Relaxed structures from a DFT study of N on O's site near the interface of amorphous Al2O3 on amorphous In3GaZn2O8

They can include metastable forms and reference structures, such as a clean host or a free molecule. Learned potentials proposed many of the starting structures, and made any amorphous part.

A periodic cell (Al52Ga10In30NO157Zn20, charge +2, net moment 1 μB), relaxed in r2SCAN:
270
Lattice="11 0 0 0 11 0 0 0 26.1985" pbc="T T T"
O 0.336 10.069 0.213
O 7.536 9.468 0.263
In 8.26 3.506 0.366
O 5.546 7.144 0.644
In 2.554 3.739 0.653
Zn 6.911 0.226 0.817
Zn 3.584 0.334 0.773
O 9.232 5.167 1.017
Ga 5.731 5.25 1.06
In 3.468 7.44 1.11
In 9.397 9.116 1.092
O 5.961 3.182 1.164
O 1.32 7.731 1.173
O 3.852 5.207 1.437
In 0.092 6.028 1.413
Zn 0.055 2.399 1.626
O 9.184 2.244 1.713
O 3.273 9.667 1.737
O 3.293 2.024 1.928
Zn 1.337 9.713 1.962
O 1.042 3.954 2.278
O 9.436 7.489 2.414
O 5.849 0.094 2.452
O 0.863 0.779 2.587
O 8.861 10.532 2.581
Zn 8.467 5.712 2.714
In 5.325 2.113 2.805
O 6.533 5.613 2.771
O 3.947 7.26 3.177
Zn 4.12 5.182 3.43
Ga 10.33 0.08 3.539
Ga 2.344 1.523 3.483
Zn 8.874 2.723 3.531
O 0.568 6.495 3.614
O 0.247 9.426 3.64
In 4.289 9.454 3.56
O 7.164 1.967 3.936
O 9.447 4.494 4.026
Ga 10.2 7.725 4.113
In 7.274 10.688 4.137
O 4.708 3.52 4.239
O 3.571 0.369 4.287
In 0.653 4.423 4.315
Zn 2.309 7.115 4.278
O 6.139 8.928 4.273
In 6.429 6.881 4.547
O 10.055 1.508 4.628
O 2.646 5.28 4.832
O 1.781 2.558 4.909
O 8.549 7.112 5.016
O 2.933 8.716 5.219
Zn 1.176 9.49 5.386
O 8.877 10.144 5.543
In 6.337 2.864 5.633
O 6.868 4.984 5.697
O 10.864 8.073 5.899
Zn 4.362 0.471 6.042
O 6.416 0.511 6.004
In 8.976 4.992 6.064
In 3.177 3.848 6.153
O 5.129 6.855 6.221
O 0.127 4.804 6.332
In 9.137 1.018 6.457
Zn 1.177 1.599 6.539
O 4.539 2.342 6.629
O 8.162 2.95 6.756
In 8.904 8.392 6.829
O 1.079 10.684 6.864
Zn 0.409 6.547 7.06
In 3.891 8.214 7.084
Zn 5.87 5.465 7.3
O 10.584 2.125 7.474
O 4.348 10.24 7.57
O 9.39 6.411 7.662
O 2.137 2.826 7.763
O 1.789 7.757 7.859
O 7.182 8.712 7.937
O 4.186 4.712 8.042
In 6.472 10.737 7.999
Ga 0.922 9.468 8.214
O 8.405 0.553 8.383
In 4.036 2.525 8.698
O 10.174 9.149 8.793
O 5.992 1.704 8.93
In 7.811 2.766 8.857
O 6.835 4.835 8.883
In 0.412 3.131 9.107
O 4.435 7.934 9.175
Zn 8.657 5.592 9.253
O 9.454 3.845 9.737
Zn 2.239 7.495 9.798
O 1.855 9.618 9.811
In 4.015 9.991 9.823
O 3.401 0.96 9.916
In 6.597 8.117 9.858
O 0.026 1.205 10.02
In 4.775 5.273 10.009
In 9.308 0.079 10.183
O 6.125 10.16 10.164
Ga 10.138 8.067 10.343
O 1.832 3.88 10.398
O 8.505 7.189 10.412
Zn 1.651 0.436 10.576
O 0.498 6.914 10.622
O 4.62 3.296 10.682
Zn 5.949 1.557 10.901
O 7.997 1.658 10.877
O 3.178 6.364 11.049
O 6.013 6.493 11.144
O 9.861 9.531 11.524
Ga 3.029 2.976 11.594
In 9.131 3 11.947
In 1.362 5.407 11.896
O 3.74 9.535 12
N 1.979 1.493 12.148
Zn 7.845 6.444 12.169
In 4.5 7.459 12.312
O 10.836 3.964 12.437
O 7.917 4.589 12.631
O 5.291 1.23 12.666
O 6.239 8.558 12.71
Zn 5.505 10.335 12.811
O 2.92 4.267 12.874
O 9.983 1.372 13.264
Ga 9.911 8.994 13.31
O 8.7 7.594 13.511
Ga 0.791 1.448 13.6
In 2.459 9.406 13.639
O 0.606 8.39 13.75
O 0.819 5.695 14.018
O 3.401 7.493 14.014
Ga 5.878 2.051 14.187
Al 10.925 4.221 14.17
O 5.66 3.897 14.255
Al 7.49 4.239 14.309
O 7.699 2.425 14.398
Zn 3.855 4.545 14.425
O 1.392 10.978 14.518
In 7.125 8.522 14.608
O 0.908 2.884 14.742
O 6.339 10.481 14.665
O 9.409 9.949 14.833
Al 0.709 7.107 14.977
O 9.412 4.488 15.056
In 9.113 1.088 15.212
O 7.261 5.724 15.375
O 3.059 9.385 15.707
O 5.232 1.592 15.912
O 10.178 7.272 15.892
Al 3.631 7.645 15.872
O 4.04 5.792 15.955
Al 8.953 5.977 15.975
O 5.608 7.705 15.959
O 1.902 6.893 16.223
Al 1.83 10.541 16.245
Al 6.12 0.081 16.289
O 2.992 3.548 16.279
Al 9.749 8.987 16.328
Al 5.759 5.884 16.428
Al 1.21 2.653 16.507
O 8.06 8.508 16.638
O 10.368 2.069 16.687
Al 2.354 5.207 16.711
O 7.801 0.422 16.787
O 2.053 1.156 16.863
Al 4.53 2.891 16.945
O 0.289 9.746 16.916
O 0.624 4.332 17.042
O 5.727 4.2 17.232
Al 9.758 3.592 17.395
O 5.478 9.874 17.403
Al 6.522 8.309 17.506
O 8.878 5.182 17.558
O 8.026 2.903 17.831
O 3.834 7.779 17.87
O 6.608 6.439 17.986
Al 7.25 4.472 18.131
O 2.578 10.28 18.214
Al 7.896 1.245 18.347
O 4.193 2.053 18.438
Al 4.074 9.43 18.362
O 2.518 5.323 18.463
Al 2.535 1.154 18.698
Al 0.821 9.65 18.658
O 1.407 2.583 18.79
Al 2.686 6.988 18.945
Al 1.083 4.377 19.087
O 6.452 0.636 19.178
O 10.185 3.516 19.193
O 1.295 8.023 19.157
O 10.12 9.119 19.247
O 6.806 8.585 19.263
O 9.306 0.903 19.368
Al 10.866 1.865 19.539
O 0.024 5.771 19.496
O 0.765 0.221 19.565
Al 7.187 6.853 19.707
O 7.48 4.777 19.885
Al 10.633 7.471 19.874
Al 5.054 1.593 19.955
Al 9.399 5.051 19.979
O 8.908 6.84 20.056
O 4.507 9.404 20.154
Al 6.357 10.04 20.302
Al 9.451 10.372 20.263
O 3.332 0.93 20.393
O 3.405 6.818 20.542
O 1.812 4.311 20.89
O 5.905 6.437 20.886
O 5.877 2.887 20.957
O 7.949 10.241 21.089
O 0.406 1.917 21.282
Al 6.1 4.683 21.326
Al 4.792 7.808 21.308
O 5.542 0.416 21.398
Al 0.926 0.205 21.465
Al 3.782 10.55 21.48
Al 2.917 5.506 21.598
O 0.132 7.453 21.617
O 2.075 9.856 21.557
O 9.785 4.638 21.662
O 10.401 10.381 21.733
O 6.123 8.831 21.989
Al 1.353 3.1 22.093
O 4.318 4.602 22.209
Al 6.448 1.738 22.288
Al 1.704 8.216 22.414
Al 0.05 5.729 22.552
O 3.588 8.25 22.614
O 8.123 2.259 22.695
O 1.813 6.331 22.729
Al 7.531 9.577 22.669
O 7.144 4.848 22.836
O 2.74 2.414 23.006
Al 8.748 4.022 22.97
O 0.637 4.068 23.339
O 3.956 10.917 23.304
O 0.981 0.423 23.439
Al 10.422 10.001 23.439
Al 4.105 3.422 23.525
O 8.954 8.895 23.475
O 7.016 0.07 23.613
O 5.553 2.408 23.692
O 9.827 5.927 23.807
Al 2.62 0.863 23.888
O 0.717 8.808 23.866
O 4.961 6.405 24.114
Al 8.427 1.384 24.249
Al 4.113 7.881 24.239
Al 6.52 5.749 24.253
Al 5.376 10.78 24.367
Al 9.207 7.391 24.451
O 9.791 0.301 24.576
O 9.309 3.382 24.594
O 5.34 9.079 24.843
O 7.512 7.109 24.86
Al 0.033 3.859 24.967
O 3.973 3.39 25.308
Al 0.493 0.611 25.366
O 2.77 8.014 25.352
O 2.314 0.627 25.565
Al 5.649 2.585 25.605
O 6.566 4.585 25.587
Al 0.984 8.407 25.639
O 7.422 1.77 25.668
O 5.153 0.756 25.838
O 10.229 7.778 25.827
O 0.415 2.333 25.862
Al 6.511 8.2 25.854
O 0.999 4.952 25.974

A periodic cell (Al52Ga10In30NO157Zn20, charge +2, net moment 1 μB), relaxed in r2SCAN:
270
Lattice="11 0 0 0 11 0 0 0 26.1985" pbc="T T T"
O 0.359 10.146 0.195
In 8.288 3.517 0.277
O 7.515 9.456 0.254
In 2.503 3.724 0.568
O 5.553 7.111 0.6
Zn 6.874 0.205 0.823
Zn 3.562 0.37 0.771
O 9.283 5.179 0.949
Ga 5.703 5.216 1.012
O 5.94 3.174 1.131
In 3.486 7.45 1.095
In 9.39 9.181 1.083
O 1.346 7.794 1.196
O 3.822 5.192 1.391
In 0.103 6.101 1.404
Zn 10.997 2.516 1.564
O 9.132 2.28 1.697
O 3.26 9.697 1.727
O 3.249 2.056 1.936
Zn 1.321 9.783 1.939
O 1.03 4.001 2.297
O 5.776 0.146 2.447
O 9.401 7.531 2.395
O 0.795 0.865 2.541
Zn 8.446 5.753 2.598
O 8.791 10.59 2.555
O 6.531 5.577 2.702
In 5.288 2.154 2.773
O 3.947 7.238 3.172
Zn 3.989 5.143 3.363
Ga 10.268 0.186 3.462
Ga 2.255 1.591 3.474
Zn 8.782 2.806 3.48
O 0.517 6.561 3.642
O 0.167 9.506 3.598
In 4.248 9.501 3.552
O 7.123 1.982 3.984
O 9.378 4.563 3.987
Ga 10.138 7.792 4.098
O 6.133 8.919 4.077
In 7.189 10.711 4.117
O 4.601 3.51 4.214
Zn 2.285 7.133 4.242
O 3.348 0.333 4.307
In 0.559 4.462 4.302
In 6.331 6.889 4.414
O 10.03 1.605 4.591
O 2.574 5.298 4.819
O 1.681 2.573 4.966
O 8.473 7.18 4.989
O 2.925 8.705 5.208
Zn 1.175 9.536 5.262
O 8.757 10.251 5.546
In 6.227 2.926 5.602
O 6.761 5.016 5.585
O 6.1 0.398 5.912
O 10.784 8.189 5.909
In 8.861 5.086 6.002
Zn 4.115 0.496 6.061
In 3.066 3.851 6.126
O 5.264 7.089 6.237
O 0.015 4.808 6.324
In 9.057 1.183 6.364
Zn 1.079 1.561 6.589
O 4.454 2.374 6.627
O 8.072 3.056 6.743
In 8.748 8.461 6.753
O 1.28 10.65 6.791
Zn 0.289 6.582 6.981
In 3.85 8.245 7.085
Zn 5.861 5.581 7.225
O 9.29 6.514 7.619
O 4.114 10.311 7.746
O 10.539 1.618 7.818
O 1.742 7.726 7.819
O 2.076 2.746 7.853
O 4.106 4.81 7.915
In 6.247 10.745 7.931
O 8.072 0.695 8.147
O 7.195 8.847 8.09
Ga 0.937 9.449 8.088
In 4.014 2.743 8.667
In 7.62 2.886 8.847
O 6.782 4.912 8.838
O 10.187 9.348 8.812
O 5.779 1.692 8.992
In 0.373 3.06 9.197
Zn 8.65 5.649 9.227
O 4.467 7.878 9.157
In 9.519 0.382 9.498
O 9.419 3.875 9.639
Zn 2.128 7.405 9.725
O 1.797 9.609 9.754
In 4.711 5.474 9.86
In 3.857 9.873 9.947
In 6.584 8.213 10.001
O 5.905 10.251 10.199
Ga 10.107 8.178 10.345
O 1.771 4.035 10.373
O 8.499 7.28 10.416
O 10.948 1.375 10.552
O 4.515 3.454 10.573
O 0.397 6.929 10.551
O 8.054 1.65 10.681
Zn 6.141 1.238 10.887
O 3.119 6.437 11.028
O 6.025 6.449 11.138
Zn 0.799 10.704 11.076
O 2.497 0.533 11.572
Ga 3.013 3.285 11.594
O 10.235 9.594 11.586
In 9.255 2.839 11.882
In 1.265 5.518 11.914
O 3.797 9.345 12.019
Zn 7.928 6.36 12.141
N 2.275 1.661 12.243
O 10.888 3.919 12.423
In 4.55 7.312 12.385
O 5.376 1.16 12.624
O 8.014 4.506 12.569
O 6.31 8.511 12.642
Zn 5.514 10.259 12.844
O 2.924 4.499 12.913
O 10.106 1.369 13.339
Ga 10.015 8.98 13.345
O 8.773 7.604 13.433
Ga 0.921 1.503 13.625
In 2.547 9.367 13.678
O 0.694 8.383 13.823
O 0.713 5.729 13.991
Ga 5.918 2.016 14.146
O 3.467 7.449 14.064
O 5.7 3.862 14.187
Al 10.928 4.196 14.155
Al 7.554 4.191 14.252
O 7.739 2.367 14.355
Zn 3.906 4.515 14.471
O 1.492 10.986 14.487
In 7.187 8.468 14.58
O 6.348 10.4 14.661
O 0.99 2.93 14.761
O 9.449 9.924 14.843
O 9.414 4.44 15.024
Al 0.728 7.085 15.027
In 9.164 1.072 15.231
O 7.293 5.707 15.313
O 3.093 9.351 15.73
O 5.267 1.557 15.873
O 10.181 7.245 15.904
Al 3.679 7.608 15.913
O 5.652 7.676 15.947
O 4.091 5.762 15.998
Al 8.979 5.923 15.96
O 1.942 6.841 16.23
Al 6.147 0.041 16.272
O 3.046 3.523 16.287
Al 9.77 8.966 16.35
Al 1.865 10.52 16.251
Al 5.819 5.853 16.419
Al 1.244 2.647 16.539
O 8.076 8.504 16.625
O 10.412 2.062 16.692
Al 2.401 5.172 16.743
O 7.824 0.399 16.777
O 2.074 1.136 16.858
Al 4.58 2.845 16.939
O 0.32 9.723 16.913
O 0.659 4.322 17.056
O 5.79 4.152 17.201
Al 9.791 3.561 17.438
O 5.497 9.849 17.394
O 8.893 5.133 17.529
Al 6.546 8.288 17.496
O 8.065 2.855 17.852
O 3.866 7.755 17.876
O 6.648 6.407 17.971
Al 7.289 4.424 18.138
O 2.603 10.254 18.202
Al 7.918 1.198 18.355
O 4.224 2.002 18.422
Al 4.102 9.41 18.368
O 2.557 5.3 18.486
Al 2.549 1.12 18.705
Al 0.848 9.623 18.666
O 1.433 2.572 18.78
Al 2.718 6.968 18.965
Al 1.111 4.374 19.115
O 6.478 0.588 19.188
O 10.205 3.494 19.23
O 1.33 8.001 19.159
O 6.831 8.56 19.249
O 10.155 9.098 19.256
O 9.336 0.867 19.367
Al 10.892 1.843 19.542
O 0.034 5.752 19.49
O 0.804 0.212 19.555
Al 7.218 6.831 19.696
Al 5.066 1.534 19.944
O 7.512 4.738 19.886
Al 10.669 7.448 19.925
Al 9.432 5.053 20.022
O 8.923 6.825 20.06
O 4.533 9.371 20.152
Al 6.382 9.993 20.317
Al 9.474 10.342 20.276
O 3.362 0.878 20.386
O 3.438 6.798 20.554
O 5.89 2.848 20.924
O 1.842 4.31 20.894
O 5.928 6.405 20.858
O 7.974 10.206 21.1
O 0.433 1.911 21.277
Al 6.105 4.655 21.296
Al 4.822 7.775 21.307
O 5.557 0.368 21.411
Al 0.944 0.199 21.469
Al 3.78 10.482 21.501
Al 2.947 5.501 21.63
O 0.157 7.438 21.639
O 2.067 9.838 21.555
O 9.778 4.68 21.731
O 10.412 10.398 21.746
O 6.173 8.776 21.969
Al 1.38 3.096 22.091
O 4.361 4.572 22.185
Al 6.429 1.714 22.25
Al 1.706 8.168 22.404
Al 0.16 5.774 22.564
O 3.631 8.305 22.588
O 8.121 2.151 22.679
Al 7.574 9.506 22.67
O 7.158 4.788 22.802
O 1.934 6.332 22.799
Al 8.713 3.878 22.894
O 2.776 2.39 22.963
O 0.704 4.08 23.321
O 3.952 10.903 23.324
Al 10.47 9.996 23.45
O 0.988 0.432 23.452
Al 4.125 3.4 23.496
O 9.006 8.863 23.489
O 7.03 10.977 23.643
O 5.567 2.369 23.671
Al 2.629 0.875 23.891
O 0.757 8.812 23.88
O 10.148 5.956 24.007
O 5.017 6.416 24.045
Al 8.341 1.223 24.227
Al 6.557 5.722 24.211
Al 4.118 7.861 24.209
Al 5.372 10.738 24.373
O 9.281 3.506 24.543
Al 9.301 7.376 24.486
O 9.793 0.298 24.575
O 7.581 7.062 24.836
O 5.359 9.041 24.826
Al 10.957 4.146 24.9
O 3.987 3.384 25.274
Al 0.474 0.73 25.352
O 2.801 8.031 25.356
O 2.301 0.769 25.579
O 7.42 1.752 25.644
Al 5.653 2.567 25.58
O 6.559 4.562 25.551
Al 1.017 8.455 25.646
O 5.149 0.736 25.832
O 0.37 2.485 25.816
Al 6.539 8.156 25.816
O 10.253 7.848 25.884
O 1.045 5.057 25.987

A periodic cell (Al52Ga10In30NO157Zn20, charge +3), relaxed in r2SCAN:
270
Lattice="11 0 0 0 11 0 0 0 26.1985" pbc="T T T"
O 0.361 10.15 0.214
O 7.55 9.457 0.307
In 8.312 3.483 0.36
Zn 3.603 0.303 0.731
In 2.592 3.685 0.657
O 5.604 7.121 0.656
Zn 6.837 0.19 0.808
Ga 5.785 5.234 1.055
O 9.234 5.164 1.086
In 3.506 7.413 1.08
In 9.425 9.234 1.143
O 6.04 3.165 1.166
O 1.374 7.835 1.183
In 10.962 6.293 1.293
O 3.895 5.172 1.423
Zn 0.038 2.3 1.574
O 3.342 9.652 1.713
O 9.183 2.227 1.756
O 3.459 1.934 1.894
Zn 1.392 9.784 1.951
O 5.882 0.055 2.532
O 1.361 3.422 2.502
O 9.505 7.564 2.453
O 0.884 0.704 2.651
O 8.951 10.517 2.744
In 5.418 2.115 2.804
O 6.584 5.579 2.786
Zn 8.534 5.683 2.804
O 3.995 7.241 3.144
Ga 2.291 1.768 3.349
Zn 4.155 5.177 3.406
In 4.451 9.446 3.461
Zn 8.981 2.604 3.608
O 0.6 6.447 3.594
Ga 10.419 0.024 3.719
O 0.397 9.397 3.751
O 7.222 1.899 3.982
O 9.53 4.413 4.062
O 4.718 3.495 4.237
Zn 2.342 7.121 4.245
Ga 10.323 7.755 4.162
In 7.353 10.665 4.235
In 0.689 4.399 4.31
O 6.236 8.902 4.295
O 3.389 0.277 4.361
In 6.485 6.836 4.535
O 10.119 1.433 4.84
O 2.65 5.279 4.825
Zn 1.865 10.074 4.929
O 1.837 2.555 4.986
O 8.629 7.056 4.985
O 3.095 8.636 5.201
In 6.431 2.799 5.665
O 6.931 4.872 5.677
O 8.917 10.086 5.671
O 10.912 7.968 6.021
Zn 4.428 0.406 6.064
In 3.258 3.79 6.052
In 8.999 4.864 6.088
O 6.482 0.469 6.152
O 5.307 6.87 6.256
O 0.138 4.526 6.443
Zn 1.153 1.544 6.452
O 4.611 2.3 6.609
In 9.163 0.873 6.718
O 1.261 10.573 6.669
O 8.265 2.823 6.832
In 8.826 8.28 6.821
In 3.973 8.189 7.038
Zn 0.421 6.286 7.067
Zn 5.956 5.432 7.312
Ga 0.772 8.982 7.406
O 9.381 6.334 7.623
O 4.364 10.257 7.691
O 10.807 1.506 7.83
O 1.834 7.466 7.791
O 2.189 2.635 7.865
O 4.139 4.715 7.908
O 7.166 8.741 7.982
In 6.492 10.75 8.22
In 4.112 2.655 8.618
O 10.258 9.129 8.557
O 8.397 0.628 8.804
O 6.889 4.72 8.826
In 7.739 2.757 8.9
In 0.407 3.197 9.006
Zn 0.621 0.163 9.064
O 5.842 1.658 9.136
O 4.359 7.78 9.066
Zn 8.56 5.662 9.216
O 1.826 9.713 9.408
O 9.489 3.935 9.627
In 4.153 5.579 9.804
Zn 1.799 7.718 9.765
In 6.42 8.006 9.782
In 3.838 9.843 9.852
O 1.685 4.333 10.226
Ga 9.896 8.304 10.205
O 5.897 10.022 10.264
O 0.157 1.479 10.44
O 8.347 7.267 10.363
O 4.321 3.391 10.59
O 0.186 7.115 10.672
In 9.291 0.615 10.977
O 5.707 6.369 10.974
Zn 5.799 2.012 11.088
O 7.815 2.129 11.059
O 2.851 6.701 11.059
Ga 2.679 3.337 11.445
O 2.511 0.553 11.532
O 9.716 9.64 11.532
In 9.042 3.643 11.724
N 1.91 1.56 11.884
In 1.158 5.731 11.964
O 3.814 9.393 11.984
Zn 7.644 6.764 12.211
O 10.864 4.024 12.415
In 4.459 7.322 12.367
O 7.722 4.89 12.618
Zn 5.6 10.236 12.618
O 5.278 1.167 12.673
O 6.297 8.319 12.705
O 2.795 4.482 12.818
O 9.874 1.204 13.062
Ga 9.926 9.041 13.323
Ga 0.661 1.362 13.437
O 8.745 7.656 13.571
In 2.494 9.399 13.596
O 0.617 8.406 13.733
O 3.363 7.462 14.038
O 0.739 5.748 14.062
Ga 5.848 2.041 14.172
O 5.587 3.887 14.179
Al 10.909 4.234 14.184
O 7.662 2.482 14.348
Al 7.416 4.301 14.269
O 1.438 0.019 14.401
Zn 3.79 4.536 14.402
O 0.858 2.797 14.565
O 6.311 10.437 14.584
In 7.106 8.495 14.651
O 9.327 4.54 14.885
O 9.446 10.009 14.853
Al 0.674 7.164 15.027
In 9.032 1.113 15.16
O 7.205 5.758 15.359
O 3.026 9.388 15.672
O 5.198 1.571 15.875
Al 8.931 5.973 15.909
O 10.136 7.303 15.915
Al 3.6 7.639 15.897
O 4.005 5.78 15.962
O 5.572 7.705 15.974
Al 6.079 0.047 16.227
O 2.967 3.531 16.183
O 1.876 6.904 16.245
Al 1.806 10.556 16.197
Al 1.173 2.638 16.353
Al 5.724 5.884 16.444
Al 9.722 9.021 16.355
O 10.325 2.094 16.571
O 8.022 8.568 16.644
O 7.744 0.441 16.74
Al 2.288 5.187 16.687
O 1.989 1.169 16.831
O 0.579 4.314 16.808
Al 4.508 2.886 16.909
O 0.291 9.754 16.896
O 5.727 4.182 17.205
Al 9.766 3.581 17.41
O 5.451 9.873 17.383
O 8.866 5.15 17.466
Al 6.496 8.31 17.517
O 8.033 2.886 17.843
O 3.816 7.779 17.87
O 6.607 6.43 17.983
Al 7.262 4.462 18.114
O 2.573 10.299 18.18
Al 7.877 1.226 18.325
O 4.171 2.052 18.405
O 2.467 5.294 18.438
Al 4.055 9.435 18.363
Al 0.829 9.648 18.646
Al 2.507 1.164 18.681
O 1.397 2.612 18.805
Al 2.674 6.964 18.944
O 6.444 0.619 19.176
O 10.186 3.522 19.204
Al 1.12 4.371 19.229
O 1.31 8.027 19.158
O 10.135 9.115 19.24
O 9.311 0.893 19.333
O 6.801 8.579 19.26
O 0.031 5.756 19.511
O 0.778 0.235 19.555
Al 10.866 1.869 19.554
Al 7.209 6.847 19.7
Al 5.041 1.58 19.926
O 7.508 4.771 19.874
Al 10.662 7.468 19.93
Al 9.42 5.067 20.044
O 8.918 6.843 20.069
O 4.508 9.4 20.145
Al 6.362 10.032 20.307
Al 9.462 10.368 20.25
O 3.342 0.914 20.373
O 3.422 6.787 20.529
O 5.884 2.884 20.922
O 1.849 4.319 20.949
O 5.923 6.428 20.874
O 7.963 10.231 21.084
O 0.421 1.936 21.29
Al 6.112 4.683 21.313
Al 4.805 7.801 21.276
O 5.546 0.409 21.404
Al 0.94 0.215 21.458
Al 3.779 10.529 21.48
O 0.164 7.454 21.645
O 2.075 9.86 21.565
Al 2.958 5.526 21.664
O 10.405 10.414 21.725
O 9.797 4.677 21.752
O 6.145 8.812 21.964
Al 1.375 3.097 22.141
Al 6.434 1.752 22.243
O 4.369 4.596 22.221
Al 1.71 8.179 22.406
Al 0.158 5.788 22.6
O 3.627 8.271 22.587
Al 7.566 9.515 22.646
O 8.129 2.178 22.708
O 7.174 4.81 22.822
O 1.925 6.34 22.825
Al 8.735 3.905 22.948
O 2.791 2.399 22.989
O 3.967 10.895 23.315
O 0.995 0.452 23.438
O 0.719 4.08 23.391
Al 10.45 9.99 23.417
Al 4.138 3.413 23.526
O 8.994 8.867 23.473
O 7.043 10.976 23.639
O 5.585 2.386 23.684
Al 2.644 0.866 23.882
O 0.752 8.837 23.885
O 10.137 5.994 24.015
O 5.021 6.406 24.118
Al 8.345 1.21 24.23
Al 6.57 5.724 24.245
Al 4.138 7.864 24.208
Al 5.39 10.734 24.356
Al 9.295 7.402 24.488
O 9.797 0.275 24.559
O 9.3 3.526 24.606
O 5.379 9.043 24.846
O 7.59 7.072 24.863
Al 0.003 4.029 24.983
Al 0.488 0.679 25.316
O 4.01 3.371 25.31
O 2.813 8.032 25.349
O 2.32 0.702 25.566
Al 5.698 2.585 25.595
O 6.585 4.554 25.577
Al 1.045 8.502 25.641
O 7.454 1.741 25.664
O 5.193 0.727 25.828
O 0.376 2.396 25.833
Al 6.563 8.165 25.846
O 10.257 7.854 25.909
O 0.984 4.938 26.192
